r2SCAN meta-GGA predicts that cubic SnGe7 (P-43m) has a magnetic moment per atom of 0.0 Bohr magnetons per atom.

r2SCAN meta-GGA gives cubic Fe8Co16Sn7P (Fm-3m) a magnetic moment per atom of 1.5 Bohr magnetons per atom.

r2SCANh predicts that orthorhombic tungsten diphosphide has a magnetic moment per atom of 0.0 Bohr magnetons per atom.

r2SCAN meta-GGA gives triclinic Pb12O17 (P1) a magnetic moment per atom of 0.0 Bohr magnetons per atom.

r2SCAN meta-GGA gives monoclinic Cu3HfO4 (C2/m) a magnetic moment per atom of 0.0 Bohr magnetons per atom.

r2SCAN+U predicts that monoclinic ZrTiO4 (zirconium titanate) (C2/c) has a magnetic moment per atom of 0.0 Bohr magnetons per atom.

r2SCAN meta-GGA predicts that triclinic Zn10GaTi12N24 (P1) (remark: the magnetic order is undecided) has a magnetic moment per atom of 0.0 Bohr magnetons per atom.

r2SCAN meta-GGA gives orthorhombic HfTaFeCoAs2 (Pmn2_1) a magnetic moment per atom of 0.0 Bohr magnetons per atom.